First-principles data

ωB97M-V/SMD//B3LYP-D4 with no outer waters predicts that Y(NH3)(H2O)7³⁺ (aq) (square-antiprismatic geometry, singlet state) has a Wiberg bond order from Y to ammonia of 0.34, a lowest Wiberg bond order from Y to water of 0.31 and a highest Wiberg bond order from Y to water of 0.32.